{"formula": "InSe (indium monoselenide)", "sg": "I4/mmm", "case": "biaxially strained by -3% in the (110) plane", "xc": "HSE12s", "remark": "doubtful", "calculated Eg (direct) [eV]": 1.717, "experimental value": "unstrained InSe (rhombohedral, R3m): smallest direct gap 1.35 eV"}
{"formula": "PtSnZrS6", "sg": "P3m1", "case": "biaxially strained by +1% in the (0001) plane", "xc": "ωB97X", "calculated Eg (direct) [eV]": 6.463}
{"formula": "C22H17N", "sg": "C2", "xc": "HSE06+D3", "calculated Eg (direct) [eV]": 3.750}
{"formula": "PdPtSe2O6", "sg": "P-1", "xc": "rMGGAC", "calculated Eg (direct) [eV]": 1.833}
{"formula": "Al2Tl2SeS3", "sg": "C2/m", "xc": "HSE06", "calculated Eg (direct) [eV]": 3.003}
{"formula": "C4F12O5Sb2", "sg": "C2/c", "case": "at 1 gigapascals", "xc": "LDA", "calculated Eg (direct) [eV]": 4.027}
{"formula": "Ga5C3N", "sg": "P63mc", "case": "keeping the Al5C3N lattice", "xc": "r2SCAN", "calculated Eg (direct) [eV]": 0.983}
{"formula": "CdBi2S4", "sg": "R-3m", "xc": "r²SCAN+D3(BJ)", "calculated Eg (direct) [eV]": 1.233}
{"formula": "CdCs2PH", "sg": "P21/m", "xc": "HSE06", "calculated Eg (direct) [eV]": 2.346, "hole effective mass mh* harmonically averaged over directions [mₑ]": 2.496, "median photon energy hν for optical transitions [eV]": 4.700}
{"formula": "Ba2PbTe3", "sg": "P-3m1", "xc": "WC", "calculated Eg (direct) [eV]": 1.595}
{"formula": "SnGeO4", "sg": "Cmmm", "xc": "sX-LDA", "calculated Eg (direct) [eV]": 2.821}
{"formula": "PdPbS2Te", "sg": "C2/m", "xc": "HSE06", "calculated Eg (direct) [eV]": 0.896}
{"formula": "AlIrVLi", "sg": "F-43m", "case": "keeping the LiTaIrAl lattice", "xc": "HSE06", "calculated Eg (direct) [eV]": 1.118}
{"formula": "CdMgSeTe", "sg": "P3m1", "xc": "LDA", "calculated Eg (direct) [eV]": 0.640}
{"formula": "Sc2GeO4", "sg": "Fd-3m", "case": "at 16 gigapascals", "xc": "DD-PBE0", "calculated Eg (direct) [eV]": 3.327}
{"formula": "SiGeO4", "sg": "I-4", "case": "+1.8% shear strain between [100] and [001]", "xc": "HSE06", "calculated Eg (direct) [eV]": 6.845, "strain energy [meV per atom]": 0.213, "τ [GPa]": 0.439}